Calculated properties

antipolar Pbca Hf0.5Zr0.5O2 (100) slab in vacuum (6 cation layers), indexed on a 10.0 × 5.2 × 5.1 Å cell, Hf and Zr in alternate planes, with 1 × (O replaced by 2 Cl) on each face per 27 Å² cell
functional: HSE06 on r2SCAN+rVV10 geometries
remark: not checked against measurements; the bare film is only metastable
energy change from the bare film (per O replaced by 2 Cl, taking up HCl and giving off H2O, negative if favorable): -1.327 eV
change in ionisation energy from the bare film (from the bulk band edge, mean of both faces): 1.18 eV

a free-standing (111) film of 5 cation layers cut from cubic (Fm-3m) HfO2, with 2 × (O replaced by 2 F) on each face per 44 Å² cell
functional: r2SCAN+rVV10
remark: not checked against measurements; the film left that phase as it relaxed, and what it became depends on the search; the bare film was held to its symmetry
energy change from the bare film (per O replaced by 2 F, taking up HF and giving off H2O, negative if favorable): -2.462 eV

a free-standing (110) film of 6 cation layers cut from tetragonal (P42/nmc) ZrO2, indexed on a 3.6 × 3.6 × 5.2 Å cell, with 1 HF taken up on each face per 26 Å² cell
functional: LDA on r2SCAN+rVV10 geometries
remark: not checked against measurements; the bare film is only metastable; it may have no barrier to the lower form; only metastable
energy change from the bare film (per HF taken up, negative if favorable): -2.649 eV